Calculated properties

trigonal CsTa6Nb12C9O6 in No. 162 | r²SCAN | average surface energy of the equilibrium crystal shape 0.67 J m⁻² | area fraction of the dominant facet family in the Wulff shape 77 % | degree of flatness of the equilibrium particle shape 6.56 | equilibrium crystal shape (ECS) elongation 1 | sphericity of the Wulff shape 0.53 | energy of formation of a 5 nm nanocrystal -1.102 eV/atom
Tm2V2O7 pyrochlore | r2SCAN+U (remark: 4f moments left out) | maximum atomic magnetic moment μ_max 0.84 Bohr magnetons | μ_0M_s 0.19 T | E(lowest non-FM order) − E(FM) 6 meV per magnetic atom
jeppeite (potassium hexatitanate) in No. 12 | r²SCAN | shear modulus μ 60 GPa | modulus of elasticity 155 GPa [measured: Young's modulus = 280 GPa (single crystal, whiskers, tensile modulus along whisker axis)]
monoclinic KC3ON4H in No. 14 | r²SCAN | volume per atom 11.8 A^3/atom
rhombohedral PaOF3 in No. 167 | r2SCAN+rVV10 | B_0 89 GPa
tetragonal Ta3Au2 in No. 139, (0 0 1) slab | r2SCAN+rVV10 | surface energy per unit area 2.14 J m⁻²
orthorhombic Gd2FeN3 in No. 71, neutral missing N atom | r²SCAN | net magnetic moment of the vacancy supercell relative to the pristine supercell 0.00 Bohr magnetons
PaVO5 in Pnma | DD-r2SCANH with spin-orbit coupling | E_g^dir − E_g (DD-r2SCANH) 0.00 eV
orthorhombic MgSi2O5 in No. 46 | r²SCAN | D_calc 2.76 g cm⁻³ | E_coh 6.16 eV/atom
La2HfTaO7F in P-1 | HSE06 | clamped-ion dielectric permittivity ε(∞) 3.82 | wavenumber of the lowest optical phonon at the Γ point 73 cm⁻¹ | highest zone-centre phonon wavenumber with the longitudinal-optical (LO) correction 798 cm⁻¹
hexagonal lutetium orthoaluminate (LuAlO3) in No. 185 | r²SCAN | total magnetic moment per atom 0.00 μB/atom
orthorhombic ZrMnFe in No. 74, (1 0 1) slab | r²SCAN | surface energy per unit area 2.06 J m⁻²